crystal & system & functional & Bader charge on O for defect charge state q = 0 [e] & Bader charge on O for defect charge state q = -2 [e] \\
\hline
galena (lead sulfide) & O$_{\mathrm{i}}$ & r2SCAN+rVV10 & -1.18 & -1.23 \\